Simulation summary

According to r²SCAN, a Ga atom (bonded to 4 O at 1.83 to 1.86 Å) (the lower in coupling of 2 such) in InGaZnO₄ in the amorphous phase (defect-free quenched configuration #8) (remark: such values missed their lab check; a learned potential made the glass) has a C_Q(⁷¹Ga) of 11.8 MHz and an asymmetry ηQ of the quadrupole coupling tensor of 0.30.